Computed values

Ca2CrTaO6 (#12) / PBEsol+DMFT (remark: not the ground state) / largest long-lived d-shell local moment in the paramagnetic state: 2.897 Bohr magnetons / max. instantaneous d moment: 3.044 Bohr magnetons